Calculated properties

Q: What does RPBE//rev-vdW-DF2 give for Ti(CH3)2Cp adsorbed on Si-terminated C54-TiSi2(111) (remark: the same calculation in rev-vdW-DF2 missed its lab check; some starts fell apart, so it may be short-lived)?
A: The formation energy (against Ti(s), CH4(g) and H2(g)) is 7.40 eV.

Q: What does HSE06 give for free-standing 1T-HfS2 monolayer with F at the S site?
A: The most stable charge with Fermi level in mid gap is 1 e, the highest stable charge is 1 e and the lowest stable charge is 0.00 e.